Computed values

r2SCAN shifted to the HSE06 gap predicts that RaNaBS$_3$ (space group C2/m, monoclinic) has an energy at which direct absorption first reaches 1 per micrometre of 3.97 eV, a computed optical absorption onset relative to E$_g$ of 0.57 eV, an energy at which direct absorption first reaches 10 per micrometre of 4.38 eV, a direct absorption coefficient at 589 nm of 0.00 per μm and a theoretical maximum power conversion efficiency of a 0.5 μm thick solar cell from direct absorption of 0.2 %.

r2SCAN+rVV10 shifted to the HSE06 gap gives C$_{12}$H$_{10}$CuIN$_4$ (space group P$\bar{1}$, triclinic) an energy at which direct absorption first reaches 1 per micrometre of 3.43 eV, a computed optical absorption onset relative to E$_g$ of 0.09 eV, an energy at which direct absorption first reaches 10 per micrometre of 4.22 eV, a direct absorption coefficient at 589 nm of 0.00 per μm and a theoretical maximum power conversion efficiency of a 0.5 μm thick solar cell from direct absorption of 1.6 %.

r2SCAN+rVV10 shifted to the HSE06 gap gives C10H8CdCl2N2 (space group Pban) an energy at which direct absorption first reaches 1 per micrometre of 4.31 eV, a computed optical absorption onset relative to E$_g$ of 0.38 eV, an energy at which direct absorption first reaches 10 per micrometre of 5.02 eV, a direct absorption coefficient at 589 nm of 0.00 per μm and a theoretical maximum power conversion efficiency of a 0.5 μm thick solar cell from direct absorption of 0.0 %.

r2SCAN+rVV10 shifted to the HSE06 gap gives C$_6$H$_6$Cl$_2$KNO$_3$S (space group P2$_1$/c, monoclinic) an energy at which direct absorption first reaches 1 per micrometre of 4.49 eV, a computed optical absorption onset relative to E$_g$ of 0.09 eV, an energy at which direct absorption first reaches 10 per micrometre of 4.69 eV, a direct absorption coefficient at 589 nm of 0.00 per μm and a theoretical maximum power conversion efficiency of a 0.5 μm thick solar cell from direct absorption of 0.0 %.

r2SCAN shifted to the HSE06 gap gives MgP$_8$N$_{14}$ (space group Cmcm, orthorhombic) an energy at which direct absorption first reaches 1 per micrometre of 6.06 eV, a computed optical absorption onset relative to E$_g$ of 0.76 eV, an energy at which direct absorption first reaches 10 per micrometre of 6.49 eV, a direct absorption coefficient at 589 nm of 0.00 per μm and a theoretical maximum power conversion efficiency of a 0.5 μm thick solar cell from direct absorption of 0.0 %.

r2SCAN+rVV10 shifted to the HSE06 gap gives BiN2F3 (space group P21/m) an energy at which direct absorption first reaches 1 per micrometre of 6.39 eV, a computed optical absorption onset relative to E$_g$ of 0.09 eV, an energy at which direct absorption first reaches 10 per micrometre of 6.53 eV, a direct absorption coefficient at 589 nm of 0.00 per μm and a theoretical maximum power conversion efficiency of a 0.5 μm thick solar cell from direct absorption of 0.0 %.

r2SCAN+U shifted to the HSE06 gap predicts that TlCeNiF$_6$ (thallium cerium nickel fluoride) (space group P$\bar{3}$1c, trigonal) has an energy at which direct absorption first reaches 1 per micrometre of 6.02 eV, a computed optical absorption onset relative to E$_g$ of 1.90 eV, an energy at which direct absorption first reaches 10 per micrometre of 7.75 eV, a direct absorption coefficient at 589 nm of 0.00 per μm and a theoretical maximum power conversion efficiency of a 0.5 μm thick solar cell from direct absorption of 0.0 %.

r2SCAN+rVV10 shifted to the HSE06 gap gives C8H10O5 (space group P21) an energy at which direct absorption first reaches 1 per micrometre of 4.94 eV, a computed optical absorption onset relative to E$_g$ of 0.00 eV, an energy at which direct absorption first reaches 10 per micrometre of 4.96 eV, a direct absorption coefficient at 589 nm of 0.00 per μm and a theoretical maximum power conversion efficiency of a 0.5 μm thick solar cell from direct absorption of 0.0 %.

r2SCAN+U shifted to the HSE06 gap predicts that ZnFe$_3$O$_{13}$P$_3$ (space group P2$_1$/m, monoclinic) has an energy at which direct absorption first reaches 1 per micrometre of 3.73 eV, a computed optical absorption onset relative to E$_g$ of 0.46 eV, an energy at which direct absorption first reaches 10 per micrometre of 4.04 eV, a direct absorption coefficient at 589 nm of 0.00 per μm and a theoretical maximum power conversion efficiency of a 0.5 μm thick solar cell from direct absorption of 0.6 %.

r2SCAN shifted to the HSE06 gap+SOC gives bismuth fluoride (space group P6$_3$/mmc, hexagonal) an energy at which direct absorption first reaches 1 per micrometre of 5.70 eV, a computed optical absorption onset relative to E$_g$ of 0.01 eV, an energy at which direct absorption first reaches 10 per micrometre of 5.70 eV, a direct absorption coefficient at 589 nm of 0.00 per μm and a theoretical maximum power conversion efficiency of a 0.5 μm thick solar cell from direct absorption of 0.0 %.

r2SCAN shifted to the HSE06 gap predicts that PdNa$_2$TeO$_6$ (space group P$\bar{3}$1c, trigonal) has an energy at which direct absorption first reaches 1 per micrometre of 3.53 eV, a computed optical absorption onset relative to E$_g$ of 0.12 eV, an energy at which direct absorption first reaches 10 per micrometre of 3.77 eV, a direct absorption coefficient at 589 nm of 0.00 per μm and a theoretical maximum power conversion efficiency of a 0.5 μm thick solar cell from direct absorption of 1.1 %.

r2SCAN+rVV10 shifted to the HSE06 gap predicts that ordered Sr$_{0.5}$Ca$_{0.5}$S (space group P4/nmm, tetragonal) has an energy at which direct absorption first reaches 1 per micrometre of 3.97 eV, a computed optical absorption onset relative to E$_g$ of 0.58 eV, an energy at which direct absorption first reaches 10 per micrometre of 4.15 eV, a direct absorption coefficient at 589 nm of 0.00 per μm and a theoretical maximum power conversion efficiency of a 0.5 μm thick solar cell from direct absorption of 0.1 %.